Calculated properties

compound & space group & system & method & result \\
\hline
F$_5$SbTl$_2$ & Cmcm, no. 63 & Sb-121 Mossbauer data & r2SCAN+rVV10 & Sb Mössbauer shift δ (w.r.t. InSb) -4.84 mm/s; Sb Mössbauer quadrupole coupling constant e²qQ 12.94 mm/s; EFG V$_{zz}$ (Sb) -29.5 ×10²¹ V/m²; asymmetry parameter of the electric field gradient at Sb 0.05 \\
BaCs$_2$F$_8$Np & I$\bar{4}$m2, no. 119 & - & DFT (r2SCAN) & formation energy per atom -3.74 eV per atom \\